First-principles data

At the DFT (r2SCAN) level, CuAl2O4 (Fd-3m) shows a solar absorptance α$_{s}$ (opaque) of 88 %, a visible light transmittance of a 10 nm film of 92 % and an average interband contribution to Im(ε) in the 800–2500 nm range of 2.8.

At the r2SCAN+U level, SrInPuCl$_{6}$ (P$\bar{3}$1c, No. 163) shows a 3p-projected electron count per Cl site in the occupied bands of 5.5 and a chlorine 3p band centre (filled states only, valence band top at zero) of -2.73 eV.